Computed values

Q: What does DD-r2SCAN give for Ru at an interstitial site (Ru_i) in monoclinic hafnium(IV) oxide (space group P21/c) (spin state with total moment 1 μB for defect charge +3 and 2 μB for defect charge +2) (remark: a lower electronic state was found; the spin is unsure; from an extrapolated curve; such barriers missed their lab check, and real ones can be far lower)?
A: The classical capture barrier from the configuration-coordinate curves (electron capture at charge +3) is 0.74 eV.